{"compound": "trigonal Ti2SiGe3", "space_group": "P3m1", "method": "r2SCAN", "volume [Å³/atom]": 23.7}